DFT results

At the HSE06 level, Si replacing Al neighboring Zn replacing Al in wurtzite aluminum nitride [P63mc] shows a transition level above valence band (+1/0) of 0.42 eV and a transition level below conduction band (+1/0) of 5.17 eV.
According to r2SCAN with HSE06 band edges, a vacant Cu site in Cu3POSe3 [Cm] (4b site (0.17, 0.28, 0.59)) has a transition level above valence band (0/-1) of 0.06 eV and a transition level below conduction band (0/-1) of 1.21 eV.
According to HSE06, an Al-on-Ge antisite defect in Al2SrGeO6 [C2/c] (remark: further charges may be stable) has a transition level above valence band (0/-1) of 1.24 eV and a transition level below conduction band (0/-1) of 4.38 eV.
At the r2SCAN with HSE06 band edges level, a H interstitial defect in B1 cadmium oxide shows a transition level above valence band (+1/0) of 0.89 eV and a transition level below conduction band (+1/0) of 0.01 eV.
At the HSE06 level, Mg replacing Cu in delafossite CuLaO2 [R-3m] (remark: further charges may be stable) shows a transition level above valence band (+1/0) of 2.62 eV, a transition level below conduction band (+1/0) of 1.25 eV, a transition level above valence band (0/-1) of 2.91 eV and a transition level below conduction band (0/-1) of 0.96 eV.
According to r2SCAN with HSE06 band edges, a vacant Se site in GaZn2AgSe4 [Pm] (1a position with (x, y, z) = (0.14, 0, 0.34)) (remark: further charges may be stable) has a transition level above valence band (+2/0) of 0.15 eV and a transition level below conduction band (+2/0) of 0.41 eV.
At the r2SCAN with HSE06 band edges level, an O self-interstitial in bismuth pyrotitanate [C2/m] (remark: further charges may be stable) shows a transition level above valence band (0/-1) of 0.80 eV, a transition level below conduction band (0/-1) of 3.06 eV, a transition level above valence band (-1/-2) of 0.81 eV and a transition level below conduction band (-1/-2) of 3.04 eV.
At the DD-RSH-CAM level, Nb replacing W in wolframite-type magnesium tungstate shows a transition level above valence band (0/-1) of 2.16 eV and a transition level below conduction band (0/-1) of 4.00 eV.